DFT results

At the DFT (r2SCAN) level, an O atom (bonded to 1 In, 1 Ga and 2 Zn; 3.60 Å from the defect) at interstitial H (charge +1; as a hydroxyl; nearest metals In at 2.5 Å, In at 2.6 Å, In at 2.7 Å, Zn at 2.9 Å and Ga at 3.2 Å) in low-density non-crystalline InGaZnO$_{4}$ (mass density 4.75 g/cm³) (remark: not checked against measurements; a learned potential made the glass; without the cell's charged background, about 0.2 eV higher per unit of positive charge; with the core hole its sign may differ) shows an O 1s XPS binding energy shift (initial-state approximation) referenced to the mean of all O sites in the defect-free film of 0.59 eV and a defect-induced initial-state shift in the O 1s binding energy of the same atom of 0.06 eV. According to transition-state theory on optB88-vdW//r2SCAN+rVV10, the reaction O-H* + Ru(EtCp)(dmpd) → O-Ru(EtCp)* + Hdmpd (Ru(EtCp)(dmpd) = (2,4-dimethylpentadienyl)(ethylcyclopentadienyl)ruthenium) on methylated amorphous SiO2 (a model of SiOCH), with 2.8 Si-CH3 and 1.4 OH per nm² (1.45 nm² cell, gas at 10 Pa) (remark: not checked against measurements; one patch of a glass that a learned potential made; the slab may have a lower form) has an Arrhenius activation energy of the gaseous product's desorption step, 250 °C of 1.70 eV and a log10(k$_{des}$/s⁻¹) of the gaseous product at 250 °C of 3.3.